{"formula": "ordered In0.6Ga0.4P0.4As0.6", "sg": "Cm, no. 8", "case": "neutral In antisite on the Ga site (In_Ga) (next to 3 As and 1 P), 30-atom cell, μ_i = μ_i(pure element)", "xc": "r2SCAN meta-GGA", "defect formation energy [eV]": 0.20}
{"formula": "Au2In6Sn", "sg": "P-3m1, no. 164", "case": "neutral Sn vacancy (V_Sn), 36-atom cell, μ_i = μ_i(pure element)", "xc": "r²SCAN+D3(BJ)", "remark": "doubtful: it includes the strain energy of another functional's geometry", "defect formation energy [eV]": 0.79}